DFT results

VCo5Pt6 (Immm) was studied in HSE06, where its theoretical band gap equals 0.00 eV.

Zr2Mn2C3 (C2/m) was studied in r²SCAN, where its quadrupole coupling size (Mn) equals 44.7 MHz and its highest NQR line (Mn) equals 13.2 MHz.